Calculated properties

## low-density amorphous InGaZnO4 (5.53 g/cm³), O atom (bonded to 2 Ga and 1 Zn; 2.66 Å from the defect) at an O vacancy (charge 0; the missing O was bonded to 2 Ga and 2 Zn; nearest metals Ga at 1.2 Å, Zn at 1.8 Å, Zn at 1.9 Å, Ga at 2.6 Å and Ga at 2.9 Å)
LAK on r²SCAN geometries results
remark: such values missed their lab check; a learned potential made the glass
quadrupole coupling C_Q of ¹⁷O: 4.68 MHz